[MACE-MPA-0 (machine-learned potential)] La2PAs (P4/mmm): elastic modulus C44 = 35.73 GPa, isotropic Poisson ratio (VRH) = 0.222, longitudinal sound velocity vl (polycrystalline) = 4.750 km/s, aggregate shear-wave velocity VS = 2.840 km/s, ΘD (elastic) = 305.4 K
[MACE-MPA-0 (machine-learned potential)] Nb3TaMo4 (P4/mmm): elastic modulus C44 = 41.83 GPa, isotropic Poisson ratio (VRH) = 0.370, longitudinal sound velocity vl (polycrystalline) = 5.878 km/s, aggregate shear-wave velocity VS = 2.669 km/s, ΘD (elastic) = 348.9 K
[PET-OMat-S (machine-learned potential)] MnLi2SiTe4 (I-42m, no. 121), on the lattice of MgLi2SiTe4: elastic modulus C44 = 13.80 GPa, isotropic Poisson ratio (VRH) = 0.288, longitudinal sound velocity vl (polycrystalline) = 3.169 km/s, aggregate shear-wave velocity VS = 1.730 km/s, ΘD (elastic) = 183.2 K
[SevenNet-l3i5+D3(BJ) (machine-learned potential)] CdGaSbS (R3m, no. 160): elastic modulus C44 = 14.64 GPa, isotropic Poisson ratio (VRH) = 0.344, longitudinal sound velocity vl (polycrystalline) = 3.587 km/s, aggregate shear-wave velocity VS = 1.749 km/s, ΘD (elastic) = 195.6 K
[PET-OMat-S (machine-learned potential)] Ta2Cu3 (I4/mmm, no. 139): elastic modulus C44 = 95.81 GPa, isotropic Poisson ratio (VRH) = 0.394, longitudinal sound velocity vl (polycrystalline) = 4.095 km/s, aggregate shear-wave velocity VS = 1.715 km/s, ΘD (elastic) = 237.3 K
[PBEsol] Ga2Al4As3Sb3 (P3m1): elastic modulus C44 = 28.42 GPa, isotropic Poisson ratio (VRH) = 0.272, Vickers hardness predicted by an empirical model = 4.775 GPa, longitudinal sound velocity vl (polycrystalline) = 4.763 km/s, aggregate shear-wave velocity VS = 2.665 km/s, ΘD (elastic) = 298.0 K
[PET-MAD-S 1.6 (machine-learned potential)] C13P2 (R-3m, no. 166): elastic modulus C44 = 214.5 GPa, isotropic Poisson ratio (VRH) = 0.184, longitudinal sound velocity vl (polycrystalline) = 14.69 km/s, aggregate shear-wave velocity VS = 9.140 km/s, ΘD (elastic) = 1562 K
[SevenNet-l3i5 (machine-learned potential)] Ru4IrNiAl6 (P4mm, no. 99): elastic modulus C44 = 45.51 GPa, isotropic Poisson ratio (VRH) = 0.366, longitudinal sound velocity vl (polycrystalline) = 5.757 km/s, aggregate shear-wave velocity VS = 2.644 km/s, ΘD (elastic) = 372.5 K
[MACE-MPA-0 (machine-learned potential)] Fe3Rh2 (P4/mmm, no. 123): elastic modulus C44 = 116.7 GPa, isotropic Poisson ratio (VRH) = 0.335, longitudinal sound velocity vl (polycrystalline) = 5.659 km/s, aggregate shear-wave velocity VS = 2.819 km/s, ΘD (elastic) = 397.0 K
[PET-OMat-S (machine-learned potential)] Hf2MnRh (P4/mmm, no. 123): elastic modulus C44 = 63.99 GPa, isotropic Poisson ratio (VRH) = 0.310, longitudinal sound velocity vl (polycrystalline) = 4.582 km/s, aggregate shear-wave velocity VS = 2.406 km/s, ΘD (elastic) = 314.9 K
[WC] RuH3 (Pm-3m, no. 221): elastic modulus C44 = 71.87 GPa, isotropic Poisson ratio (VRH) = 0.302, longitudinal sound velocity vl (polycrystalline) = 7.038 km/s, aggregate shear-wave velocity VS = 3.750 km/s, ΘD (elastic) = 707.3 K
[SevenNet-0 (machine-learned potential)] Co2CuAl4 (R-3m, no. 166): elastic modulus C44 = 35.05 GPa, isotropic Poisson ratio (VRH) = 0.366, longitudinal sound velocity vl (polycrystalline) = 5.997 km/s, aggregate shear-wave velocity VS = 2.760 km/s, ΘD (elastic) = 390.9 K
[PET-MAD-S 1.6 (machine-learned potential)] TiAl4 (I4/m, no. 87): elastic modulus C44 = 75.76 GPa, isotropic Poisson ratio (VRH) = 0.273
[MACE-MPA-0 (machine-learned potential)] Mg3AuIn2 (P4/mmm, no. 123): elastic modulus C44 = 15.68 GPa, isotropic Poisson ratio (VRH) = 0.352, longitudinal sound velocity vl (polycrystalline) = 3.125 km/s, aggregate shear-wave velocity VS = 1.495 km/s, ΘD (elastic) = 179.6 K
[rev-vdW-DF2] SnSb4Se7 (P-3m1, no. 164): elastic modulus C44 = 30.10 GPa, isotropic Poisson ratio (VRH) = 0.241
[MACE-MPA-0 (machine-learned potential)] In3GaSb4 (R-3m, no. 166): elastic modulus C44 = 32.27 GPa, isotropic Poisson ratio (VRH) = 0.328, longitudinal sound velocity vl (polycrystalline) = 3.221 km/s, aggregate shear-wave velocity VS = 1.629 km/s, ΘD (elastic) = 180.3 K